Simulation summary

hybrid DFT (HSE06) run on Nb6Ti7 in #166 (remark: doubtful: it relaxed to a cell whose proportions differ from the given one's by over 8%) finished: mean density of states in a window of roughly ±0.4 eV centred on EF = 0.987 states/eV per atom
DFT-PBEsol run on Fe3Ir3Co8 in #65, uniaxial [010] strain of +3%, laterally clamped finished: mean density of states in a window of roughly ±0.4 eV centred on EF = 1.246 states/eV per atom, spin polarization ratio near the Fermi energy = -25.00 %, max. atomic spin moment ms = 2.659 Bohr magnetons, strain energy = 8.605 meV atom⁻¹, σ (uniaxial, tension positive) = 8.220 GPa
hybrid DFT (HSE06) run on ZrTiN2 in #5, under biaxial strain of -4.5% in the (010) plane finished: mean density of states in a window of roughly ±0.4 eV centred on EF = 0.288 states/eV per atom
LDA (VWN) run on W2Ta2S5Te3 in #156 finished: mean density of states in a window of roughly ±0.4 eV centred on EF = 0.469 states/eV per atom
DFT (LDA) run on C20H20F6O4PS12 in #2, pressurized to 1 GPa finished: mean density of states in a window of roughly ±0.4 eV centred on EF = 0.064 states/eV per atom
DFT (r2SCAN) run on Mg6Pt8ZnCd in #65 finished: mean density of states in a window of roughly ±0.4 eV centred on EF = 0.215 states/eV per atom
DFT-PBEsol run on Pd8Pb2Bi in #12 finished: mean density of states in a window of roughly ±0.4 eV centred on EF = 0.539 states/eV per atom
hybrid DFT (HSE06) run on La8As2Sb2SeS3 in #12 finished: mean density of states in a window of roughly ±0.4 eV centred on EF = 0.336 states/eV per atom
HISS+SOC run on monoclinic Nb6C5 finished: mean density of states in a window of roughly ±0.4 eV centred on EF = 0.281 states/eV per atom
DFT-PBEsol run on HfZr2NbO8 in I4/mmm (remark: doubtful: a missing or small moment may come from starting with too little spin, or none) finished: mean density of states in a window of roughly ±0.4 eV centred on EF = 0.387 states/eV per atom
TM run on Nb4Mo8IrRh3 in #8, under biaxial strain of +3% in the (001) plane finished: mean density of states in a window of roughly ±0.4 eV centred on EF = 1.113 states/eV per atom
DFT (r2SCAN) run on FeCu2 in #69, under biaxial strain of +1.5% in the (001) plane (remark: not the ground state) finished: mean density of states in a window of roughly ±0.4 eV centred on EF = 0.824 states/eV per atom, max. atomic spin moment ms = 2.800 Bohr magnetons
DFT-PBEsol run on ZrNbGaC in #156, 33% unlike-species pairs, P3m1 ordering finished: mean density of states in a window of roughly ±0.4 eV centred on EF = 0.349 states/eV per atom, highest Gamma-point phonon wavenumber of the calculated cell = 622.2 cm⁻¹, energy difference ΔE with respect to the P-6m2 arrangement having 33% dissimilar-atom pairs = -1.536 meV atom⁻¹
DFT (r2SCAN) run on HfZrTi2Si8 in #6, under biaxial strain of +1.6% in the (100) plane finished: mean density of states in a window of roughly ±0.4 eV centred on EF = 0.267 states/eV per atom, strain energy = 6.216 meV atom⁻¹, average in-plane stress (σxx + σyy)/2 (tensile > 0) = 4.101 GPa
BEEF-vdW run on Sc4SiPS2 in #66 finished: mean density of states in a window of roughly ±0.4 eV centred on EF = 0.268 states/eV per atom
DFT-PBEsol run on Sn3Pb3C4Ge2 in Pmm2, -3% uniaxial strain along [100] finished: mean density of states in a window of roughly ±0.4 eV centred on EF = 0.217 states/eV per atom, strain energy = 6.856 meV atom⁻¹, σ (uniaxial, tension positive) = -3.003 GPa
DFT (r2SCAN) run on AgAu5Sn4Sb4 in #2, pressurized to 4 GPa finished: mean density of states in a window of roughly ±0.4 eV centred on EF = 0.366 states/eV per atom
DFT-PBEsol run on La3Te4 in #220, uniaxial strain ∥ [110]: -2% finished: mean density of states in a window of roughly ±0.4 eV centred on EF = 0.718 states/eV per atom, strain energy = 3.021 meV atom⁻¹, σ (uniaxial, tension positive) = -1.603 GPa
rev-vdW-DF2 run on V2Pt3S4Se6 in #156, under biaxial strain of -1.5% in the (0001) plane finished: mean density of states in a window of roughly ±0.4 eV centred on EF = 0.478 states/eV per atom, spin polarization ratio near the Fermi energy = 60.18 %, max. atomic spin moment ms = 1.267 Bohr magnetons, strain energy = 3.275 meV atom⁻¹, average in-plane stress (σxx + σyy)/2 (tensile > 0) = -1.811 GPa
MS0 run on Mn3Se4 in P63/m, spins ferromagnetic finished: mean density of states in a window of roughly ±0.4 eV centred on EF = 0.409 states/eV per atom, spin polarization ratio near the Fermi energy = 97.41 %, max. atomic spin moment ms = 4.209 Bohr magnetons
PBEsol+SOC run on Co5O8 in F-43m finished: mean density of states in a window of roughly ±0.4 eV centred on EF = 0.870 states/eV per atom, max. atomic spin moment ms = 2.534 Bohr magnetons, maximum absolute site-resolved orbital moment m_orb = 0.126 Bohr magnetons
DFT (LDA) run on Zn2SbTi3O8 in #166, under biaxial strain of +2% in the (10-10) plane finished: mean density of states in a window of roughly ±0.4 eV centred on EF = 0.362 states/eV per atom
rev-vdW-DF2 run on ZrNb2MoS8 in P3m1 finished: mean density of states in a window of roughly ±0.4 eV centred on EF = 0.457 states/eV per atom
hybrid DFT (HSE06) run on Ba3Mg6Pt3Ag2Au in #42, under biaxial strain of +3% in the (010) plane (remark: doubtful: the average over energy may be far from the value at the Fermi level itself, and can even change the other way) finished: mean density of states in a window of roughly ±0.4 eV centred on EF = 0.374 states/eV per atom